Calculated properties

compound & case & functional & effective coordination number around Nb & mean interatomic distance from Nb to its bonded neighbors [Å] & effective coordination number around Zr & mean interatomic distance from Zr to its bonded neighbors [Å] & effective coordination number around O & mean interatomic distance from O to its bonded neighbors [Å] \\
\hline
monoclinic ZrO2 of space group P21/c doped with Nb at a 12.5% cation-site fraction and N at a 6.25% anion-site fraction & cell and ions relaxed to zero stress, single Zr28Nb4O60N4 SQS cell & r²SCAN+rVV10 & 6.5 & 2.071 & 6.7 & 2.142 & 3.4 & 2.133 \\